| Crystal | Symmetry | Case | Theory | Remark | Result |
|---|---|---|---|---|---|
| elementary step CHCHCHCHCC* → CCHCHCHCC* + H* on β-Mo2N(001) (Mo/N termination) | - | - | harmonic transition-state theory on rev-vdW-DF2 | this method missed its lab check on barriers | log10 kf(200 °C) in s⁻¹ 8.8; log10 kf(300 °C) in s⁻¹ 9.7; log10 kf(400 °C) in s⁻¹ 10.3; log10 kb (s⁻¹ per site, unit coverages) at 300 °C 5.5 |
| rock-salt AlN with 6.25% Hf substitution and 2.08% compensating cation vacancies (both per cation site) | - | stress-free, one quasi-random Al44Hf3N48 cell | DFT-r2SCAN | not checked against measurements | lattice parameter a 4.087 Å |
| HfF4(AsH3) → HfF3(AsH3) + F (gas phase) | - | - | PBE0-D3(BJ)//ωB97X-D3(BJ) | not checked against measurements | BDE(0 K) 6.79 eV |
| bond-scission step acac(ad) → CH3C(O)CC(CH3)O(ad) + H(ad) on the Ir(211) facet | - | acac: acetylacetonate | optB88-vdW//rev-vdW-DF2 | the same calculation in rev-vdW-DF2 missed its lab check | activation energy from the adsorbed reactant 0.57 eV |
| bare Mo(110) | - | reaction [C5H14NSi]* + GaMe3 → Me* + [C5H14NSi]GaMe2* (GaMe3 = trimethylgallium) at a full inhibitor layer of (dimethylamino)trimethylsilane (bound by SiMe3(NMe2) → SiC5H14N* + ½ H2; 2.0 per nm²), 1.54 nm² cell | optB88-vdW//r2SCAN+rVV10 | not checked against measurements; from a constrained structure, not a true saddle | ETS relative to the separated reactants 0.20 eV; ETS − EIS, with the adsorbed state as initial state (IS) 0.71 eV |
| pristine Ru(0001) | - | ordered monolayer of the sulfonic acid C4H10O3S (R-SO3H → RSO3* + ½ H2, R = butyl), 3.17 molecules per nm², 1 per cell | rev-vdW-DF2 | this kind of calculation missed its lab check; such changes were mostly too negative | work function difference (coated minus uncoated) -2.39 eV |
| HfO2/SiO2/strained-Si0.5Ge0.5(001) stack (Si in-plane lattice parameter) | - | Si atom (bonded to 3 Si at 2.33 to 2.39 Å and 1 Ge at 2.40 Å; 1.7 Å into the Si0.5Ge0.5 from the Si0.5Ge0.5/SiO2 interface at the channel's lower face) in a stack | r2SCAN ΔSCF on HSE06 geometries | atoms' shifts narrowly missed their lab check; one small model of the interface; the alloy is an ordered stand-in; the frozen core made Si's shifts 12% too large in test molecules | core-level shift (CLS) of Si 2p from its mean binding energy at interior sites of the Si0.5Ge0.5 -0.13 eV |
| clean TiN(100) | - | O atom (bonded to C and Al, and to Ti of the surface) of intact adsorbed AlMe2(OiPr), coverage 0.86 per nm² | r2SCAN on r2SCAN+rVV10 geometries | - | Bader charge on O in the ground state -1.38 e |
| gaseous AlEt3 | - | name: triethylaluminium | CCSD(T)//ωB97X-D3(BJ) | not checked against measurements; the ion is at best metastable | AEA 0.10 eV; vertical detachment energy (VDE) of the anion 0.78 eV |
| bare CoSi2(111), ending in a Si-Co-Si trilayer | - | surface Si atom (bonded to 3 Co, and to N of the adsorbate; 0.2 Å above the adsorbate-free surface's top heavy atom) beside intact adsorbed Co(CO)3(NO), coverage 0.91 per nm² | PBEsol ΔSCF on r2SCAN+rVV10 geometries | its lab check passed, but had no case like this; at best metastable, as a reacted form is lower | BE(Si 2p3/2) relative to the Fermi edge with single-line experimental calibration 99.52 eV; Si 2p3/2 core-level shift with respect to the substrate line -0.05 eV |
| ZB gallium arsenide | - | complex formed by hydrogen at an interstitial site and a vacancy on the arsenic sublattice, charge -1, spin 1/2, about C1 symmetry, nucleus: As with 4 Ga at 2.44 to 2.49 Å, 2.49 Å from the atom with the most spin | r2SCAN on HSE06 geometries | this charge is never the stable one; the isotropic part lacks core polarization; in a test radical the isotropic part was over 25% off the all-electron value | ⁷⁵As isotropic hyperfine coupling constant a_iso 168 MHz; b(⁷⁵As) (anisotropic hf term, A∥ = a + 2b) 24.1 MHz |
| cubic indium oxide | - | vacancy on the indium sublattice, on the In site with 6 O neighbours at a mean 2.19 Å, net spin 3 μB at charge +2 and 2 μB at charge +1 | HISS | the same atoms are lower as another defect; the spin is unsure; such values missed their lab check | vertical emission energy for radiative electron capture at charge state +2 1.18 eV |
| In-Ga-Zn oxide (amorphous, 3:1:1 metal atomic ratio) | - | In atom (neighbours O at 2.14, 2.16, 2.18 and 2.22 Å; nearest metal Zn at 2.96 Å; 2.17 Å from the defect) at an O vacancy (charge +1; the missing O was bonded to 4 In; nearest metals In at 2.1 Å, In at 2.2 Å, In at 2.5 Å, In at 2.6 Å and In at 3.6 Å) | HSE06 on r2SCAN geometries | not checked against measurements; a learned potential made the glass; the structure isn't a minimum in HSE06; this method's Ga and In couplings were 30 to 70% too small in two measured radicals; the isotropic part lacks core polarization; this form is never the stable one in HSE06 | isotropic hyperfine constant A_iso of ¹¹⁵In 1619 MHz; ¹¹⁵In A-tensor principal value (smallest by absolute value) 1571 MHz; principal value of A(¹¹⁵In) with the second-largest magnitude 1572 MHz; principal hyperfine parameter Aii of ¹¹⁵In (largest in magnitude) 1715 MHz |
| OH-terminated amorphous Al2O3 (7.2 OH nm⁻²) | - | reaction pyrrole → NC4H4* + H* (by N-H scission), 1.11 nm² cell | HSE06-D3(BJ)//r2SCAN+rVV10 | r2SCAN+rVV10 missed its lab check on barriers; one patch of a glass that a learned potential made; the slab has a lower form | ETS relative to the separated reactants 0.32 eV |
| heavily gallium-doped 3C-SiC (F-43m) with 0.926% carbon-site substitution (4.5×10²⁰ cm⁻³) | - | periodic array of neutral dopants, at the undoped r2SCAN lattice, no spin-orbit coupling | TASK on r2SCAN geometries | not checked against measurements | energy shift on doping of the lowest component of the split valence band maximum in the majority-spin channel -0.079 eV; majority-spin VB edge spectral weight in the lowest split component 85 %; doping-induced energy shift of the second-lowest VBM sublevel, majority spin 0.860 eV; spectral weight of the second-lowest VBM-derived level (majority spin) 12 % |
| Cl/Si(001)-(2×1), Cl-covered everywhere but the reaction site | - | reaction SiCl2(g) → SiCl2* (addition to dangling bonds; the Si atom bridges the two sites) at the two atoms of one dimer (bare Ge and bare Ge), 2.36 nm² cell | r2SCAN+rVV10 | not checked against measurements; one of the step's bonds has already formed | adsorption energy before reaction (negative if bound) -1.45 eV |
| Si2Cl6(ads) → 2 SiCl3(ads) on Mo5Si3(110) with Si termination | - | - | r2SCAN+rVV10//rev-vdW-DF2 | the same calculation in rev-vdW-DF2 missed its lab check; the path may rise further; a lower path, on which other bonds change too, may exist; only an estimate, as no saddle converged | activation energy from the adsorbed reactant 0.68 eV; ETS relative to the gas-phase reactant 0.13 eV |
| SiClF_ad → SiF_ad + Cl_ad on PtSi (011) (Si-terminated, axes b < a < c) | - | - | harmonic transition-state theory on rev-vdW-DF2 | this method missed its lab check on barriers | log10 kf(200 °C) in s⁻¹ 7.9; log10 kf(300 °C) in s⁻¹ 8.7; log10 kf(400 °C) in s⁻¹ 9.3; log10 kb (s⁻¹ per site, unit coverages) at 300 °C 5.3 |
| Hf0.5Zr0.5O2:(V,N) in the polar Pca2₁ phase, 12.5% cation-site V and 6.25% anion-site N | - | stress-free, one quasi-random Hf14Zr14V4O60N4 cell | r2SCAN+rVV10 | not checked against measurements; uncertain, as one strain is very soft | bulk modulus (Voigt–Reuss–Hill average) 175 GPa; shear modulus (Voigt–Reuss–Hill average) 82 GPa |
| SrAuIn | Pnma | r2SCAN structure, axes b < a < c | LAK | - | specific Sharvin conductance, (111) plane 0.284 ×10¹⁵ S/m² |
| wurtzite Zn0.67Mg0.33O with Sr on 8.33% of the cation sites | - | stress-free, one quasi-random Zn28Mg16Sr4O48 cell | DFT-PBEsol | not checked against measurements | vL along c at constant D 6.31 km/s |
| PSG with a 1:8 P:Si atomic ratio (modeled as Si32P4O74) | - | one HCl molecule, at one cell's lowest site, centred 2.68 Å from the nearest atom of the undisturbed glass, closest contact H to O 1.59 Å | r2SCAN on r2SCAN+rVV10 geometries | not checked against measurements; the glass is a bond-switching model; for the intact gas, which may also react with the glass | solution energy (relative to the free gas, negative if bound) -0.10 eV |
| tetragonal P42/nmc phase of ZrO2 with Gd (3.12% of cation sites) and Sc (3.12% of cation sites), charge-balanced by vacancies on 1.56% of the O sublattice | - | stress-free, one quasi-random Zr30GdScO63 cell | DFT-PBEsol | the same calculation in r2SCAN+rVV10 missed its lab check | E − E_Pca2_1 0.3 meV per formula unit |
| an N dangling bond (backed by two Si) near the interface of Si2N2O on Si(001) | - | 3.2 Å into the amorphous Si2N2O from interface 2, total charge +1, reaction: N-H + H on an anion → bare N + H2 | DFT-r2SCAN | one path at one site in one model; an end point may not be fully relaxed; more than one step, with one saddle converged; the path dips below its start; the path dips below its end; the reactants have a lower arrangement; only H's modes are counted, with one too many at the saddle; not checked against measurements | ΔZPE of the forward barrier for H -0.114 eV; forward-barrier shift from zero-point motion with deuterium -0.081 eV; zero-point vibrational energy correction to the reverse activation barrier, ordinary hydrogen (¹H) 0.036 eV; zero-point energy correction to the reverse barrier for deuterium 0.025 eV; ZPE correction to the reaction energy (H) -0.150 eV; ΔE_ZPE (reaction, D) -0.106 eV |
| beta-Si3N4 | P63/m | Mg on Si's site next to interstitial H, charge -1, C1 symmetry, local vibrational mode: the 3rd highest of 3 found about its light atoms, mostly of atoms other than the defect's H, in a phonon gap | DFT-r2SCAN | further local modes may be missing; may lie within the host's longitudinal optical band | squared amplitude of the normalised mass-weighted eigenvector on one N atom at a distance of 1.04 Å from the defect H 0.50; fractional contribution of a nearby silicon atom to the kinetic energy of the mode (greater of 2 such contributions) 0.14; fractional contribution of a nearby silicon atom to the kinetic energy of the mode (lesser of 2 such contributions) 0.14 |
| amorphous In-Ga-Zn oxide (In:Ga:Zn = 2:1:1) | - | O atom (bonded to 4 In; 2.79 Å from the defect) at interstitial H (charge -1; as H on metal; nearest metals In at 1.7 Å, Zn at 2.3 Å, Ga at 3.0 Å, In at 3.4 Å and In at 3.4 Å) | LAK on r2SCAN geometries | such values missed their lab check; a learned potential made the glass; usually not the lowest form at this charge | nuclear quadrupole coupling constant C_Q of ¹⁷O -1.94 MHz |
| Fd-3m Ge_(1−x)Si_x with x = 0.463% (2.0×10²⁰ substitutional Si atoms per cm³) | - | periodic array of neutral dopants, at the undoped r2SCAN lattice, no spin-orbit coupling, conduction band edge taken at L | DFT-r2SCAN | not checked against measurements | zone-folding-corrected conduction-band group velocity relative to the undoped band's, at the Fermi level that one electron per dopant would give 1; unfolded conduction-band spectral weight at the Fermi level expected for one electron per dopant 100 %; relative Si weight in conduction-band states at the one-electron-per-dopant filling level 0.4 %; pre-doping CB weight on the replaced atom at EF for 1 e⁻ per dopant 0.5 % |
| clean NiAl(110) | - | C atom (bonded to O and 2 C, and to Ni of the surface; one of 2 alike) of intact adsorbed hexafluoroacetylacetone (enol), coverage 1.08 per nm² | r2SCAN on r2SCAN+rVV10 geometries | - | Bader charge on C in the ground state 0.29 e; Bader charge of C with the core hole (hole charge included) -0.56 e; number of electrons gained by the adsorbate on core-hole formation from Bader analysis, which overestimates the charge transfer 0.76; difference between the highest and lowest initial-state C 1s shifts of like atoms 0.27 eV |
| gas-phase DI process e⁻ + AlCl2(NCO) → 2e⁻ + AlCl2⁺ + NCO | - | - | B2GP-PLYP-D3(BJ)//ωB97X-D3(BJ) | not checked against measurements | thermodynamic energy threshold E_thr at 0 K 13.08 eV |
| pristine monoclinic ZrO2(-111) | - | etch step *Zr + *OH + HCl(g) → *Zr-Cl + H2O(g) (HCl turning OH into H2O; once the site has reacted with 1 HCl), 1.33 nm² cell | r2SCAN+rVV10 | - | Zr-Cl separation at the saddle point (bond formed in the reaction) 2.92 Å; O-H separation at the saddle point (bond formed in the reaction) 1.91 Å; interatomic Cl-H distance in the activated complex (bond cleaved by the reaction) 1.31 Å; O–Zr distance at the saddle point, shorter of two bonds broken by the reaction 2.20 Å; O-Zr interatomic distance at the saddle point, longer of two bonds the reaction breaks 2.23 Å; lower bound for the TS imaginary mode (magnitude) 40 1/cm |
| amorphous MoO3 slab with a surface OH density of 4.1 per nm², modeling the native oxide on molybdenum | - | reaction MoO2Br2 → MoO2Br* + Br*, 1.46 nm² cell | ωB97M-V//r2SCAN+rVV10 | r2SCAN+rVV10 missed its lab check on barriers; from a constrained structure, not a true saddle; one patch of a glass that a learned potential made | ETS − EIS, with the adsorbed state as initial state (IS) 0.49 eV; ETS relative to the separated reactants -0.22 eV |
| A15 Nb3Pt | Pm-3n | r2SCAN structure | r2SCAN + Boltzmann transport with a constant mean free path | not checked against measurements; the lattice has imaginary phonons at 295 K in one or more functionals | transverse orbital magnetoresistance Δρ/ρ at Bλ = 100 T nm (averaged over three axes) 4.0 %; transverse orbital magnetoresistance Δρ/ρ at Bλ = 1000 T nm (averaged over three axes) 89 %; orbital Δρ∥/ρ0 averaged over three axes at Bℓ = 100 T·nm 1.5 %; orbital Δρ∥/ρ0 averaged over three axes at Bℓ = 1000 T·nm 23 % |